Q: What does LAK + Landauer transport give for the sigma 9 asymmetric [1-10] tilt boundary between the (111) and (-1-15) faces of two fcc Cu grains (remark: the same calculation in r2SCAN missed its lab check; a lower structure may exist)?
A: The specific resistance is 0.146 fΩ m², the mean electron reflection probability (incident from the (111) grain) is 13.7 %, the mean electron reflection probability (incident from the (-1-15) grain) is 14.5 % and the Landauer conductance per area is 0.9635 ×10¹⁵ S/m².

Q: What does r2SCAN + Landauer transport give for the Σ57 (774)[1-10] symmetric tilt grain boundary in bcc W (remark: this method missed its lab check; may not be converged)?
A: The specific resistance is 1.59 fΩ m², the mean electron reflection probability is 57.1 % and the Landauer conductance per area is 0.3590 ×10¹⁵ S/m².

Task: estimate the LAK + Landauer transport result for the Σ5 (11 7 0)/(13 1 0)[001] asymmetric tilt grain boundary in bcc Mo (remark: the same calculation in r2SCAN missed its lab check).
Answer: specific resistance 0.928 fΩ m², mean electron reflection probability (incident from the (11 7 0) grain) 51.2 %, mean electron reflection probability (incident from the (13 1 0) grain) 53.1 % and Landauer conductance per area 0.5617 ×10¹⁵ S/m²